rhombohedral In2CdBiO6 [R3], start: PBEsol / G0W0 from PBEsol / quasiparticle weight Z at the Fermi level by G0W0 from PBEsol 0.54 / narrowing of the bands at the Fermi level by G0W0 from PBEsol -19 % / occupied bandwidth by G0W0 from PBEsol 6.86 eV